hydroxylated α-Al2O3(0001) surface with 15.3 bridging OH groups per nm², Al atom (in C4H10AlO4; bonded to 2 O, and to 3 O of the surface) of the adsorbed product of the step O-AlMe(OiPr)* + O3 → O-Al(OiPr)(OOOMe)* (earlier: AlMe2(OiPr) monomer binds at O-H and loses Me as CH4), 0.73 nm⁻² coverage
functional: PBEsol ΔSCF on r2SCAN+rVV10 geometries
remark: its lab check passed, but had no case like this; its calibration, in a metal, may not carry over; the product may have lower forms
binding energy Eb of the aluminum 2p3/2 level with respect to the vacuum level of the surface without adsorbates (calibrated to one measured line): 77.64 eV

bare Al(111), surface Al atom (bonded to H and 9 Al; 0.2 Å above the adsorbate-free surface's top heavy atom) beside the adsorbed product of the step NH3 → NH2* + H* (NH3 dissociates at a bond to H), coverage 0.91 per nm²
functional: RPBE ΔSCF on r2SCAN+rVV10 geometries
remark: its lab check passed, but had no case like this; the product may have lower forms
EB(Al 2p3/2) (EF = 0, calibrated to one experimental line): 72.48 eV
ΔBE(Al 2p3/2) vs. the substrate peak: -0.16 eV

pristine AlN(10-10), surface Al atom (bonded to 3 N, and to C of the adsorbate; 0.2 Å above the adsorbate-free surface's top heavy atom) beside reacted GaEt3 (split into C4H10Ga (on Al and N) and C2H5 (on Al)), 1.08 nm⁻² coverage
functional: HSE06 ΔSCF on r2SCAN+rVV10 geometries
remark: its lab check passed, but had no case like this; its calibration, in a metal, may not carry over; other products may be lower
binding energy Eb of the aluminum 2p3/2 level with respect to the vacuum level of the surface without adsorbates (calibrated to one measured line): 76.78 eV